Relaxed structures from a DFT study of interstitial O near the interface of amorphous HfO2 on amorphous InGaZnO4

They can include metastable forms and reference structures, such as a clean host or a free molecule. Learned potentials proposed many of the starting structures, and made any amorphous part.

A periodic cell (Ga20Hf40In20O161Zn20, charge -2), relaxed in r2SCAN:
261
Lattice="11 0 0 0 11 0 0 0 26.3517" pbc="T T T"
O 7.877 1.069 0.039
O 6.071 8.432 0.101
In 1.749 9.351 0.26
O 5.217 0.115 0.435
O 4.404 5.748 0.449
Ga 0.886 4.431 0.717
O 3.453 8.288 0.701
In 9.48 2.233 0.877
O 10.37 5.64 0.861
Zn 5.263 2.055 0.989
O 0.229 8.009 1.149
O 7.639 9.819 1.539
Zn 7.009 7.533 1.581
O 7.211 5.462 1.696
In 4.881 9.605 1.803
O 0.742 10.365 1.847
In 1.876 1.127 1.854
O 1.868 5.507 1.95
In 9.709 9.616 1.887
O 0.866 2.982 2.028
Zn 7.294 0.63 2.081
O 3.678 2.211 2.147
Ga 9.027 5.561 2.227
O 6.713 2.462 2.27
In 3.697 6.63 2.269
O 8.809 7.502 2.299
Ga 0.7 6.871 2.533
O 9.266 3.712 2.63
O 9.279 0.912 2.659
O 3.223 10.56 2.691
Zn 2.885 3.813 2.833
O 5.42 7.801 2.773
Zn 6.256 4.201 2.905
O 1.991 7.952 3.21
O 4.531 4.809 3.384
O 5.843 10.92 3.379
O 10.484 5.988 3.639
Ga 1.698 9.776 3.553
Zn 4.215 1.004 3.686
In 0.09 3.887 3.841
Zn 8.24 2.451 3.873
O 10.322 9.331 3.96
O 1.235 0.722 4.085
O 7.699 5.983 4.526
In 9.139 7.62 4.525
O 1.983 4.139 4.554
In 10.234 0.383 4.659
O 3.762 6.806 4.748
In 5.853 7.222 4.76
Ga 6.838 10.405 4.814
O 7.324 8.687 4.934
O 6.784 3.26 4.963
O 10.108 2.627 5.162
O 8.193 0.647 5.258
O 3.765 1.893 5.339
O 2.436 9.711 5.281
In 3.768 4.754 5.441
Ga 3.012 8.077 5.816
Ga 7.264 4.781 5.862
In 2.079 0.728 6.141
Zn 5.483 2.094 6.051
O 5.926 0.047 6.275
O 5.652 5.598 6.265
O 9.732 7.528 6.535
O 4.744 8.399 6.632
O 0.064 10.753 6.557
O 1.669 7.429 6.842
Zn 0.233 8.792 6.796
Ga 10.58 2.995 6.938
Ga 7.81 0.885 7.134
O 10.88 4.8 7.123
Zn 1.58 5.599 7.329
O 3.239 4.742 7.441
O 8.215 4.808 7.426
Ga 4.882 10.058 7.44
O 1.076 2.092 7.521
Ga 9.567 6.073 7.603
O 6.502 2.135 7.671
Zn 5.487 6.918 7.722
O 3.187 10.725 7.73
O 9.211 2.1 7.843
O 8.574 10.481 8.028
In 10.469 0.346 8.636
O 7.168 7.242 8.648
O 0.587 9.201 8.734
In 7.644 3.378 8.955
O 5.819 10.351 8.968
O 3.845 2.748 9.217
Ga 4.057 4.569 9.219
O 4.433 6.462 9.248
Ga 2.297 9.964 9.192
Zn 5.21 1.363 9.345
Zn 2.015 2.228 9.326
O 10.231 6.466 9.312
In 7.599 9.154 9.264
O 1.368 0.41 9.763
O 6.043 4.508 9.974
Ga 10.901 8.115 10.032
O 3.492 8.816 9.962
O 6.789 1.957 10.378
O 2.553 5.213 10.365
In 6.301 6.565 10.519
O 9.757 0.843 10.564
O 8.861 3.896 10.598
Ga 3.097 7.033 10.594
O 9.3 8.825 10.568
O 4.137 0.43 10.741
Ga 9.602 5.572 10.814
O 0.976 2.701 10.966
Ga 4.778 9.735 11.038
O 1.348 7.722 11.1
O 6.418 8.765 11.066
Zn 0.536 0.602 11.531
In 7.912 0.629 11.491
O 8.151 6.357 11.618
Zn 6.964 3.451 11.732
Ga 1.79 4.149 11.715
O 10.994 5.099 11.916
O 4.557 6.654 11.903
O 3.655 3.608 12.243
In 10.013 3.076 12.295
In 4.362 1.634 12.394
In 8.618 8.351 12.536
O 0.467 9.951 12.599
O 4.16 9.309 12.751
O 6.084 0.676 12.914
O 8.151 2.239 12.884
Ga 4.486 5.106 12.865
Ga 1.083 8.28 12.964
O 8.362 10.372 13.052
O 6.226 4.484 13.199
O 10.893 1.484 13.283
O 10.42 7.43 13.352
Zn 5.511 8.18 13.421
O 2.823 0.939 13.549
O 2.035 6.675 13.489
O 1.313 3.877 13.599
Zn 7.813 5.742 13.712
O 7.211 7.568 13.819
Zn 10.209 10.673 13.859
O 9.439 4.543 13.983
Hf 0.233 5.652 14.096
Zn 3.299 10.154 14.244
Hf 1.466 2.045 14.495
Hf 7.335 0.942 14.556
O 4.257 5.46 14.7
O 1.838 8.799 14.818
O 5.595 2.278 15.134
Hf 2.99 7.075 15.297
O 4.709 8.183 15.297
Hf 5.693 4.245 15.427
O 8.952 10.895 15.391
O 0.706 0.306 15.608
O 8.396 2.384 15.719
O 7.363 5.228 15.691
O 6.104 10.854 15.832
O 2.884 2.571 15.925
O 0.114 2.788 15.937
O 1.673 5.587 15.867
O 10.229 6.009 15.889
Hf 9.188 4.247 16.162
O 3.42 10.619 16.163
Hf 9.97 1.151 16.537
Hf 4.512 1.236 16.574
Hf 1.292 9.713 16.745
Hf 5.781 9.054 16.77
O 7.479 8.09 16.948
O 2.386 7.817 17.182
O 10.779 8.257 17.16
O 5.394 4.332 17.37
Hf 0.582 6.398 17.428
Hf 1.747 3.349 17.492
O 10.873 4.342 17.653
O 5.058 7.418 17.93
O 10.43 10.611 17.853
O 8.309 4.645 17.965
O 5.84 1.499 18.083
Hf 6.74 6.125 18.145
Hf 9.02 8.787 18.146
O 9.326 2.012 18.293
O 3.46 2.288 18.32
O 2.207 10.266 18.404
O 2.104 5.138 18.58
O 5.091 9.938 18.568
O 7.947 10.431 18.617
O 1.014 2.002 18.718
Hf 3.528 8.515 19.028
Hf 5.208 3.247 19.167
O 8.111 7.204 19.198
Hf 9.801 3.822 19.294
O 10.594 6.135 19.324
Hf 9.644 0.481 19.634
Hf 2.541 0.864 19.707
O 5.835 5.331 19.72
O 1.669 7.791 19.74
Hf 6.295 0.269 19.77
O 9.968 8.887 20.005
O 6.838 2.551 20.18
O 4.554 1.298 20.416
Hf 1.383 5.778 20.378
O 0.472 0.195 20.64
O 8.627 4.832 20.55
O 0.409 4.059 20.749
O 4.267 7.628 20.682
O 2.984 9.951 20.65
O 9.652 2.259 20.775
O 4.149 3.862 20.802
Hf 9.267 6.746 20.902
O 8.103 0.211 20.954
Hf 0.782 9.146 21.057
O 2.255 2.018 21.412
O 5.982 9.943 21.473
Hf 4.682 5.748 21.593
Hf 7.552 3.576 21.741
O 0.161 7.039 21.776
Hf 0.357 2.274 21.872
O 7.9 7.854 21.867
O 2.554 5.953 21.996
Hf 4.121 2.362 22.325
O 6.518 5.232 22.297
Hf 4.178 9.246 22.268
Hf 7.906 9.807 22.404
O 2.073 8.712 22.628
O 10.079 9.565 22.597
O 4.016 0.249 22.852
O 6.159 2.454 22.875
O 8.961 5.668 22.884
O 5.092 7.413 23.112
O 4.158 4.319 23.221
O 8.707 2.935 23.286
O 0.6 0.852 23.464
O 0.393 3.432 23.531
Hf 1.536 6.979 23.453
Hf 7.257 6.753 23.568
O 8.525 0.144 24.016
O 7.271 8.79 24.125
O 3.264 2.157 24.308
Hf 9.692 4.465 24.37
Hf 10.406 10.451 24.391
O 6.127 0.328 24.534
O 3.958 9.291 24.535
Hf 7.299 2.024 24.575
O 0.102 6.058 24.62
O 2.96 6.359 24.712
Hf 4.126 0.271 24.869
O 5.903 5.86 24.893
O 0.62 8.668 24.915
Hf 1.195 2.109 25.004
Hf 4.012 4.38 25.183
O 8.493 6.391 25.276
Hf 4.584 7.437 25.337
O 5.585 3.089 25.711
O 8.252 3.626 25.651
Hf 7.274 10.061 25.785
O 10.786 0.864 25.935
Hf 10.163 7.317 25.891
O 9.307 9.293 25.925
O 10.76 3.386 25.953
O 2.261 3.741 26.009
O 2.372 0.42 26.096
Zn 6.855 4.859 26.259

A periodic cell (Ga20Hf40In20O161Zn20, charge -2), relaxed in r2SCAN:
261
Lattice="11 0 0 0 11 0 0 0 26.3517" pbc="T T T"
O 7.924 1.072 0.034
O 6.088 8.42 0.088
In 1.744 9.352 0.236
O 5.219 0.097 0.461
O 4.373 5.751 0.452
Ga 0.866 4.371 0.727
O 3.453 8.297 0.691
In 9.562 2.166 0.93
O 10.383 5.629 0.865
Zn 5.274 2.04 1.008
O 0.222 8 1.119
O 7.667 9.806 1.518
Zn 7.011 7.516 1.583
O 7.207 5.442 1.696
In 4.869 9.586 1.825
In 1.902 1.063 1.939
In 9.724 9.594 1.887
O 0.769 10.323 1.857
O 0.779 2.87 1.993
O 1.859 5.407 1.971
Zn 7.309 0.616 2.073
O 3.689 2.151 2.184
Ga 9.02 5.533 2.232
O 6.705 2.436 2.309
In 3.674 6.608 2.279
O 8.815 7.482 2.301
Ga 0.677 6.805 2.468
O 9.262 3.682 2.644
O 9.301 0.861 2.675
Zn 2.962 3.783 2.845
O 5.41 7.771 2.778
O 3.234 10.464 2.835
Zn 6.274 4.189 2.949
O 1.998 7.863 3.134
O 4.549 4.82 3.416
O 5.882 10.882 3.37
O 10.488 5.95 3.627
Ga 1.649 9.65 3.606
Zn 4.257 0.948 3.73
In 0.118 3.861 3.829
Zn 8.249 2.433 3.903
O 10.372 9.304 3.942
O 1.271 0.636 4.12
O 2.023 4.013 4.534
O 7.709 5.973 4.523
In 9.167 7.601 4.528
In 10.252 0.365 4.675
O 3.725 6.767 4.812
In 5.843 7.193 4.76
Ga 6.884 10.385 4.809
O 7.345 8.659 4.94
O 6.806 3.262 4.989
O 10.166 2.625 5.188
O 8.218 0.652 5.254
O 3.78 1.797 5.379
O 2.134 9.441 5.435
In 3.71 4.744 5.508
Ga 7.301 4.788 5.888
Ga 3.014 7.937 6.008
Zn 5.508 2.099 6.056
O 5.957 0.055 6.241
In 2.079 0.671 6.159
O 5.664 5.579 6.267
O 9.915 7.498 6.478
O 4.787 8.386 6.612
O 0.066 10.766 6.553
Zn 0.435 8.752 6.791
Ga 10.626 2.997 6.972
Ga 7.846 0.893 7.151
O 1.842 7.247 7.197
O 0.085 4.742 7.278
O 8.354 4.806 7.382
Ga 4.939 10.049 7.402
O 3.348 4.394 7.514
Ga 9.766 6.033 7.547
O 1.094 2.026 7.584
O 6.51 2.135 7.702
Zn 5.54 6.902 7.716
O 3.246 10.713 7.707
O 9.232 2.098 7.829
Zn 1.769 5.474 7.989
O 8.626 10.49 8.036
In 10.569 0.332 8.6
O 7.201 7.19 8.635
O 0.689 9.292 8.722
O 5.922 10.326 8.89
In 7.728 3.389 8.995
Ga 4.22 4.464 9.217
O 4.442 6.385 9.183
In 7.648 9.101 9.201
Zn 5.329 1.262 9.33
Zn 2 2.275 9.331
O 10.308 6.548 9.274
Ga 2.448 10.039 9.273
O 3.886 2.672 9.676
O 1.479 0.437 9.854
O 6.071 4.473 9.88
O 3.57 8.762 9.95
Ga 10.958 8.197 9.992
O 2.368 5.259 10.062
O 6.887 1.919 10.353
O 9.127 3.893 10.442
O 9.907 0.875 10.5
In 6.304 6.517 10.509
Ga 3.083 7.008 10.48
O 9.332 8.863 10.53
O 4.165 0.236 10.626
Ga 9.656 5.609 10.735
O 1.026 2.742 10.999
O 6.469 8.684 11.008
O 1.378 7.79 11.093
Ga 4.843 9.602 11.101
In 8.106 0.617 11.36
Zn 0.6 0.605 11.59
Ga 1.709 4.3 11.632
O 8.177 6.322 11.56
O 4.487 6.659 11.787
O 0.031 5.21 11.905
In 3.936 1.78 11.971
Zn 6.623 3.035 12.013
O 3.475 3.852 12.217
In 10.007 3.135 12.276
In 8.595 8.331 12.459
O 0.281 9.927 12.59
O 5.773 1.348 12.878
O 8.197 2.164 12.86
Ga 4.431 5.232 12.899
O 4.349 9.405 12.877
O 8.07 10.344 12.926
Ga 1.021 8.292 12.956
O 6.142 4.494 13.195
O 2.612 0.981 13.341
O 10.789 1.479 13.254
O 10.378 7.434 13.361
O 2.024 6.701 13.478
O 1.175 3.86 13.632
Zn 7.796 5.684 13.624
Zn 5.642 8.357 13.733
O 7.258 7.522 13.793
Zn 9.992 10.704 13.788
O 9.421 4.552 13.947
Hf 0.236 5.678 14.107
Zn 3.269 10.302 14.181
Hf 7.095 1.103 14.499
Hf 1.338 2.042 14.496
O 4.256 5.585 14.723
O 1.841 8.861 14.754
O 5.489 2.364 15.308
Hf 2.999 7.19 15.298
O 8.716 10.959 15.259
Hf 5.646 4.324 15.468
O 4.739 8.267 15.485
O 0.501 0.308 15.573
O 8.223 2.435 15.687
O 7.35 5.226 15.652
O 1.667 5.685 15.846
O 5.916 10.883 15.752
O 2.747 2.555 15.942
O 10.941 2.785 15.932
O 10.205 5.998 15.894
Hf 9.152 4.26 16.134
O 3.153 10.762 16.083
Hf 9.761 1.149 16.458
Hf 4.416 1.222 16.633
Hf 1.261 9.771 16.677
O 7.512 7.87 16.918
Hf 5.953 9.155 16.965
O 10.763 8.272 17.118
O 2.387 7.876 17.181
O 5.371 4.481 17.413
Hf 0.566 6.423 17.41
Hf 1.678 3.322 17.526
O 10.853 4.352 17.676
O 10.174 10.608 17.766
O 8.29 4.648 17.959
O 5.846 1.597 18.076
O 5.145 7.589 18.085
Hf 8.979 8.741 18.114
Hf 6.762 6.159 18.151
O 9.242 1.973 18.285
O 3.42 2.318 18.344
O 7.451 10.109 18.303
O 2.035 10.299 18.417
O 4.813 10.176 18.46
O 2.087 5.135 18.57
O 0.933 1.974 18.757
Hf 3.487 8.577 19.018
Hf 5.205 3.314 19.178
Hf 9.755 3.752 19.266
O 10.585 6.213 19.322
O 8.133 7.213 19.261
Hf 9.834 0.454 19.632
Hf 6.269 0.324 19.684
Hf 2.55 0.861 19.732
O 1.664 7.804 19.739
O 5.83 5.377 19.76
O 9.99 9.129 19.913
O 6.82 2.587 20.211
O 4.554 1.32 20.422
Hf 1.365 5.789 20.354
O 8.619 4.786 20.533
O 2.983 9.973 20.639
O 8.136 0.101 20.68
O 0.567 0.229 20.702
O 0.36 4.094 20.741
O 4.243 7.679 20.697
O 9.7 2.206 20.766
O 4.147 3.889 20.812
Hf 9.258 6.662 20.929
Hf 0.789 9.153 21.051
O 2.268 2.07 21.407
O 5.994 9.987 21.444
Hf 4.666 5.79 21.585
Hf 7.516 3.621 21.779
O 0.137 7.082 21.766
Hf 0.374 2.314 21.887
O 7.942 7.86 21.867
O 2.532 5.963 21.977
Hf 4.124 2.381 22.332
O 6.495 5.273 22.314
Hf 4.19 9.261 22.265
Hf 7.914 9.822 22.318
O 10.092 9.602 22.544
O 2.087 8.721 22.617
O 4.024 0.263 22.856
O 6.162 2.474 22.908
O 8.929 5.639 22.869
O 5.096 7.438 23.113
O 4.147 4.333 23.227
O 8.736 2.925 23.251
Hf 1.531 6.992 23.443
O 0.609 0.867 23.465
O 0.414 3.45 23.549
Hf 7.241 6.786 23.582
O 8.523 0.179 23.937
O 7.269 8.839 24.071
O 3.267 2.161 24.315
Hf 9.691 4.454 24.363
Hf 10.392 10.459 24.358
O 3.962 9.303 24.534
O 6.13 0.353 24.569
Hf 7.339 2.02 24.572
O 0.086 6.062 24.592
O 2.946 6.372 24.705
Hf 4.133 0.279 24.879
O 5.893 5.879 24.905
O 0.617 8.671 24.884
Hf 1.204 2.086 25.021
Hf 3.995 4.378 25.188
O 8.485 6.426 25.259
Hf 4.568 7.443 25.347
O 8.218 3.659 25.591
O 5.563 3.104 25.75
Hf 7.272 10.053 25.775
O 10.804 0.816 25.928
O 10.729 3.353 25.944
Hf 10.161 7.323 25.863
O 9.301 9.294 25.872
O 2.248 3.728 26.013
O 2.393 0.421 26.124
Zn 6.812 4.833 26.268

A periodic cell (Ga20Hf40In20O161Zn20, charge -2), relaxed in r2SCAN:
261
Lattice="11 0 0 0 11 0 0 0 26.3517" pbc="T T T"
O 7.969 1.05 0.057
O 6.127 8.376 0.108
In 1.8 9.285 0.25
O 5.277 0.048 0.46
O 4.436 5.695 0.454
Ga 0.905 4.323 0.714
O 3.51 8.238 0.692
O 10.414 5.564 0.85
In 9.639 2.101 0.938
Zn 5.327 1.993 1.006
O 0.274 7.933 1.131
O 7.702 9.768 1.53
Zn 7.049 7.455 1.584
O 7.246 5.386 1.704
In 4.928 9.534 1.825
In 1.945 1.014 1.909
In 9.764 9.54 1.883
O 0.814 10.265 1.854
O 0.808 2.815 1.974
O 1.899 5.354 1.968
Zn 7.361 0.579 2.086
O 3.723 2.113 2.16
Ga 9.064 5.48 2.219
O 6.72 2.381 2.348
In 3.725 6.557 2.271
O 8.854 7.429 2.293
Ga 0.733 6.756 2.486
O 9.299 3.629 2.631
O 9.358 0.797 2.665
O 5.458 7.719 2.784
O 3.28 10.423 2.813
Zn 3.012 3.734 2.854
Zn 6.313 4.149 2.971
O 2.053 7.819 3.139
O 4.584 4.783 3.429
O 5.918 10.829 3.378
O 10.525 5.9 3.62
Ga 1.698 9.613 3.587
Zn 4.307 0.915 3.699
In 0.163 3.814 3.806
Zn 8.285 2.409 3.91
O 10.409 9.254 3.939
O 1.306 0.604 4.092
O 2.059 3.98 4.532
O 7.745 5.941 4.547
In 9.199 7.559 4.521
In 10.285 0.324 4.649
O 3.776 6.743 4.813
In 5.886 7.16 4.77
Ga 6.919 10.351 4.821
O 7.383 8.628 4.949
O 6.842 3.254 4.983
O 8.246 0.637 5.228
O 10.191 2.594 5.16
O 3.826 1.768 5.343
O 2.175 9.421 5.417
In 3.731 4.73 5.519
Ga 7.327 4.761 5.913
Zn 5.531 2.09 6.04
Ga 3.052 7.917 5.993
In 2.115 0.65 6.113
O 6.011 0.03 6.268
O 5.694 5.558 6.292
O 9.934 7.471 6.475
O 0.092 10.742 6.53
O 4.814 8.366 6.63
Zn 0.47 8.717 6.763
Ga 10.672 2.971 6.934
Ga 7.864 0.901 7.119
O 1.861 7.211 7.147
O 0.099 4.718 7.277
O 8.359 4.797 7.425
Ga 4.954 10.036 7.403
O 1.19 2.062 7.476
O 3.38 4.431 7.534
Ga 9.789 6.011 7.546
O 6.55 2.163 7.663
Zn 5.558 6.883 7.736
O 3.269 10.717 7.676
O 9.278 2.075 7.795
Zn 1.777 5.47 7.992
O 8.594 10.466 7.995
In 10.547 0.256 8.554
O 7.21 7.178 8.669
O 0.725 9.238 8.684
O 5.872 10.297 8.944
In 7.78 3.348 9.005
Zn 2.095 2.228 9.195
In 7.648 9.1 9.209
Zn 5.323 1.248 9.334
Ga 4.235 4.476 9.258
O 4.521 6.351 9.257
O 10.355 6.516 9.271
Ga 2.469 10.065 9.257
O 3.964 2.684 9.607
O 1.403 0.436 9.722
O 3.57 8.733 9.887
Ga 10.995 8.18 9.972
O 6.119 4.414 10.087
O 2.364 5.295 10.064
O 6.918 1.843 10.268
O 9.908 0.909 10.416
O 4 0.252 10.542
O 9.154 3.867 10.482
Ga 3.097 7.024 10.536
O 9.367 8.863 10.478
In 6.326 6.529 10.558
Ga 9.671 5.598 10.719
O 6.454 8.713 11.014
Ga 4.829 9.666 10.986
O 1.551 2.582 11.071
O 1.387 7.823 11.128
In 8.153 0.66 11.349
Zn 0.565 0.674 11.509
Ga 1.719 4.308 11.646
O 8.222 6.359 11.552
Zn 6.445 3.146 11.827
In 3.633 1.852 11.878
O 0.028 5.137 11.906
O 4.509 6.739 11.864
O 3.484 3.99 12.246
In 8.665 8.359 12.43
In 9.771 3.28 12.495
O 0.253 10.013 12.593
O 5.548 1.562 12.765
O 8.008 2.217 12.82
O 4.316 9.537 12.776
O 8.148 10.338 12.866
Ga 4.445 5.304 12.999
Ga 1.016 8.386 12.975
O 10.726 1.579 13.112
O 6.169 4.578 13.253
O 10.404 7.47 13.356
O 2.519 1.061 13.461
O 2.022 6.734 13.479
Zn 5.602 8.397 13.495
Zn 7.702 5.825 13.648
O 1.104 3.905 13.714
Zn 9.894 10.873 13.736
O 7.245 7.646 13.753
O 9.305 4.754 13.959
Hf 0.247 5.742 14.146
Zn 3.235 10.357 14.141
Hf 6.778 1.381 14.428
Hf 1.183 2.078 14.539
O 1.829 8.901 14.744
O 4.299 5.604 14.819
O 8.509 0.391 15.187
O 5.054 2.401 15.254
Hf 3.009 7.202 15.268
O 4.721 8.335 15.305
O 7.498 3.023 15.441
O 0.415 0.3 15.546
Hf 5.782 4.295 15.501
O 10.352 2.721 15.638
O 5.844 10.99 15.739
O 1.661 5.758 15.825
O 7.246 5.598 15.948
O 10.199 6.005 15.943
O 2.421 2.517 16.112
Hf 9.049 4.332 16.113
O 3.155 10.743 16.079
Hf 9.741 1.042 16.519
Hf 4.345 1.233 16.684
Hf 1.3 9.796 16.715
O 7.577 8.324 16.849
Hf 5.833 9.16 16.754
O 10.811 8.268 17.14
O 2.427 7.92 17.165
O 5.358 4.365 17.431
Hf 0.617 6.424 17.424
O 10.996 4.234 17.564
Hf 1.847 3.384 17.796
O 10.438 10.6 17.842
O 5.152 7.502 17.908
O 8.35 4.587 17.986
O 5.858 1.526 18.092
Hf 6.729 6.124 18.067
Hf 9.063 8.796 18.138
O 9.277 2.003 18.251
O 3.494 2.273 18.435
O 2.212 10.325 18.404
O 5.051 10.031 18.504
O 2.192 5.262 18.612
O 7.993 10.485 18.6
O 0.999 2.015 18.919
Hf 3.543 8.545 19.011
O 8.141 7.192 19.108
Hf 5.295 3.265 19.202
Hf 9.859 3.808 19.231
O 10.618 6.076 19.272
Hf 9.684 0.504 19.641
O 5.876 5.324 19.717
O 1.668 7.821 19.725
Hf 6.341 0.312 19.776
Hf 2.575 0.819 19.809
O 9.975 8.841 20.02
O 6.899 2.529 20.218
Hf 1.406 5.823 20.41
O 4.609 1.27 20.472
O 8.682 4.81 20.509
O 4.286 7.615 20.648
O 0.493 0.155 20.675
O 9.695 2.281 20.736
O 0.483 4.07 20.736
O 3.036 9.933 20.652
O 4.189 3.837 20.815
Hf 9.276 6.723 20.836
O 8.166 0.196 20.967
Hf 0.771 9.122 21.088
O 6.034 9.911 21.448
O 2.305 1.989 21.492
Hf 4.728 5.732 21.57
Hf 7.66 3.573 21.764
O 0.168 7.006 21.764
Hf 0.395 2.293 21.872
O 7.936 7.802 21.858
O 2.597 5.945 22.004
O 6.549 5.196 22.285
Hf 4.23 9.21 22.265
Hf 4.195 2.343 22.354
Hf 7.942 9.76 22.393
O 2.109 8.684 22.619
O 10.118 9.508 22.599
O 4.082 0.207 22.868
O 6.247 2.45 22.902
O 8.961 5.556 22.86
O 5.131 7.372 23.087
O 4.198 4.29 23.231
O 8.842 2.832 23.254
O 0.617 0.826 23.457
O 0.485 3.414 23.533
Hf 1.58 6.955 23.47
Hf 7.29 6.699 23.565
O 8.571 0.095 24.018
O 7.296 8.757 24.112
O 3.329 2.11 24.331
Hf 9.738 4.415 24.357
Hf 10.451 10.403 24.39
O 4.018 9.245 24.526
O 6.184 0.308 24.567
Hf 7.405 1.974 24.564
O 0.135 6.016 24.597
O 2.991 6.336 24.726
Hf 4.188 0.223 24.886
O 5.939 5.828 24.896
O 0.67 8.615 24.902
Hf 1.253 2.042 24.998
Hf 4.042 4.329 25.193
O 8.537 6.379 25.249
Hf 4.632 7.397 25.34
O 8.241 3.637 25.549
O 5.606 3.062 25.758
Hf 7.323 10.015 25.793
O 10.876 0.765 25.944
O 10.77 3.294 25.927
Hf 10.203 7.267 25.875
O 9.356 9.242 25.91
O 2.286 3.686 26.002
O 2.445 0.354 26.115
Zn 6.839 4.778 26.277
